{"compound": "transition state for the oxidative addition reaction PtCl₂(CO)₂ + SiHCl₃ → PtH(SiCl₃)Cl₂(CO)₂ in the gas phase", "system": "singlet reaction channel", "method": "ωB97X-D3(BJ)", "r_Si–H (breaking bond) [Å]": 1.60, "MBO of the breaking Si–H bond": 0.71, "length of the forming Pt–Si bond [Å]": 2.65, "Mayer bond order of the forming Pt-Si bond": 0.28, "length of the forming Pt–H bond [Å]": 1.77, "Mayer bond order of the forming Pt-H bond": 0.23}
{"compound": "the reactant complex of the gas-phase reaction MoH2Cp2 + Si(OCH3)(OSiH3)3 → MoH(CH3O)Cp2 + SiH(OSiH3)3", "system": "singlet; second reactant: a molecular model of a methoxy group; surface modeled: silica", "method": "ωB97X-D3(BJ)", "separation of the silicon and hydrogen atoms between which the reaction forms a bond [Å]": 3.12, "silicon-hydrogen bond order from Mayer analysis for the bond that the reaction forms": 0.00}